DFT (r2SCAN) predicts that N4 Tb5 Y1 (Cm) has a ΔH_f of -1.51 eV per atom.
DFT (PBEsol) predicts that Hf1 Mg1 Os4 Sc4 (P4/m) has a ΔH_f of -0.37 eV per atom.
DFT (r2SCAN) predicts that Ta3VB8 (Fmmm) has a ΔH_f of -0.70 eV per atom.
DFT (r2SCAN) predicts that Er1 Ga7 (Fm-3m) has a ΔH_f of -0.15 eV per atom.
r²SCAN+rVV10 gives Au1 Bi8 Pd3 (R-3) a ΔH_f of -0.15 eV per atom.
rev-vdW-DF2 gives trigonal PtBi2 (P31m) a ΔH_f of -0.20 eV per atom.
r²SCANh predicts that Ba1 Cd1 O4 (P21/c) has a ΔH_f of -1.32 eV per atom.
r²SCAN+U predicts that Co1 Ge2 O8 Pb2 Zn1 (P3) has a ΔH_f of -1.65 eV per atom.
r²SCAN+U gives Cr2 Ga3 O12 Y3 (Ia-3d) a ΔH_f of -2.97 eV per atom.
DFT (r2SCAN) predicts that Au1 Cu1 Ge2 Te6 Tl2 (C2/c) has a ΔH_f of -0.15 eV per atom.
DFT (r2SCAN) gives Na2In2Bi2Sb5As (Pm) a ΔH_f of -0.24 eV per atom.
DFT (r2SCAN) predicts that AgZnSiTe3 (P21/c) has a ΔH_f of -0.23 eV per atom.